Calculated properties

When SnHfO4 in Cmmm is calculated with DD-RSH-CAM with spin-orbit coupling, the calculated DD-RSH-CAM direct–fundamental gap difference Eg,dir − Eg is 0.00 eV.